Formula, Case, Functional, Remark, E_ad (negative = bound) [eV]
RuH2(PF3)4 adsorbed on Ru(0001) precovered with 7.5 O per nm², 1.59 nm² cell, rev-vdW-DF2, this method missed its lab check on clean surfaces; an adsorbed state may be short-lived; it may split as it lands, -1.06
"CH3 adsorbed on the F-precovered (16.9 nm⁻²), Si-terminated (112) surface of tetragonal WSi2", surface cell area 1.24 nm², rev-vdW-DF2, this method missed its lab check on clean surfaces; the surface itself rearranges; the layer has a lower arrangement that the search missed; may include a further rebuilding of the surface, -2.09